When a neutral Pt vacancy in Fe9CoPt2 (P2/m) (24-atom cell, from the pure elements) is calculated with DFT-PBEsol, the defect formation energy is 2.2 eV. We ran DFT-PBEsol on a neutral Si vacancy (next to 4 Si) in SnSi7 (P-43m) (32-atom cell, Sn-rich) and found that its defect formation energy is 2.6 eV. When a neutral O vacancy in MgSn3O4 (I4mm) (32-atom cell, from the pure elements) is calculated with DFT (LDA), the defect formation energy is 4.5 eV. We ran DFT-PBEsol on neutral antisite Co on the Ti sublattice in TiNbCo4 (F-43m) (24-atom cell, from the pure elements) (remark: doubtful: it includes the strain energy of another functional's geometry) and found that its defect formation energy is 0.9 eV.